HSE06 hybrid DFT run on Cd2Hg2ZnSe5 (I-4m2) finished: calculated electronic band gap = 0.75 eV
GGA-PBEsol run on Y5AgZn2 (Fmmm), neutral Y vacancy (15-fold site), 32-atom cell finished: near-Fermi-level density of states (DOS, window half-width ≈ 0.4 eV) = 1.184 states/eV per atom
HISS run on (11-20)-oriented CaZnPH surface (P6_3mc, hexagonal), thickness t = 4.0 Å finished: electron affinity χ = 2.08 eV
PET-OMAD-S (machine-learned potential) run on LaC8 (P6/mmm, hexagonal) (remark: without LO-TO splitting) finished: maximum zone-center phonon frequency (no LO-TO splitting) = 1438 cm⁻¹
PBEsol+U run on Ba3ScTi2O9 (P-3m1, trigonal) (remark: doubtful) finished: spin polarization near the Fermi level = -17.25 %
PBEsol+D3 run on BiSbSe2Te (R3m, rhombohedral), two-dimensional crystal, 1 ML finished: electron affinity χ = 4.59 eV
GGA-PBEsol run on TiPt2Ga (Pmmn, orthorhombic), neutral gallium on the titanium site (GaTi), periodic cell with 32 atoms finished: near-Fermi-level density of states (DOS, window half-width ≈ 0.4 eV) = 0.548 states/eV per atom
r²SCAN+D3(BJ) run on Zr2Sn3Se10 (C2/m, monoclinic), neutral hydrogen interstitial (H_i), periodic cell with 30 atoms finished: largest atomic shift in the host crystal = 0.335 Å
r²SCAN+SOC run on (110)-oriented PtCuAl surface (F-43m, cubic), thickness t = 4.1 Å finished: calculated electronic band gap = 0.00 eV
GGA-PBEsol run on (100)-oriented ScNbSi surface (P4/nmm, tetragonal), thickness t = 3.8 Å finished: near-Fermi-level density of states (DOS, window half-width ≈ 0.2 eV) = 1.071 states/eV per atom
HSE06 hybrid DFT run on TaRuCoZn (F-43m, cubic) finished: near-Fermi-level density of states (DOS, window half-width ≈ 0.4 eV) = 0.076 states/eV per atom
r2SCAN meta-GGA run on CrNi7 (Fm-3m, cubic), cobalt substitutional on nickel (CoNi) (next to 12 Ni), 1 out of 28 finished: substitution energy E_sub = -0.20 eV